| Compound | Space group | Case | Method | Remark | Result |
|---|---|---|---|---|---|
| monoclinic O5SbTa | No. 6 | -1.6% biaxial strain in the (100) plane | SevenNet-0 (machine-learned potential) | doubtful | energy relative to the unstrained cell 6.300 meV/atom; mean in-plane stress, positive in tension -4.031 GPa |
| monoclinic Ge2MgN4Sn | No. 8 | +1.2% biaxial strain in the (001) plane | PBEsol | - | energy relative to the unstrained cell 2.322 meV/atom; mean in-plane stress, positive in tension 2.447 GPa |
| trigonal BeO2Zn | No. 156 | -0.75% biaxial strain in the (0001) plane | PET-MAD-S 1.6 (machine-learned potential) | - | energy relative to the unstrained cell 0.906 meV/atom; mean in-plane stress, positive in tension -2.132 GPa |
| wurtzite magnesium telluride | - | -1.2% biaxial strain in the (0001) plane | SevenNet-0+D3(BJ) (machine-learned potential) | - | energy relative to the unstrained cell 1.577 meV/atom; mean in-plane stress, positive in tension -0.709 GPa |
| monoclinic Hf2N6VZr3 | No. 5 | -1.5% uniaxial strain along [010] | MACE-MPA-0 (machine-learned potential) | - | energy relative to the unstrained cell 2.490 meV/atom; uniaxial stress, positive in tension -4.619 GPa |
| α-LiAlO2 | R-3m | -1% biaxial strain in the (0001) plane | PET-OMat-S (machine-learned potential) | - | energy relative to the unstrained cell 2.473 meV/atom; mean in-plane stress, positive in tension -4.931 GPa |
| α-manganese sulfate | - | -0.75% biaxial strain in the (100) plane | PET-OMat-S+D3(BJ) (machine-learned potential) | - | energy relative to the unstrained cell 0.432 meV/atom; mean in-plane stress, positive in tension -0.759 GPa |
| monoclinic CsGaTe2 | No. 15 | -3% biaxial strain in the (010) plane, other dimensions held | PBEsol | - | energy relative to the unstrained cell 11.33 meV/atom; mean in-plane stress, positive in tension -1.590 GPa |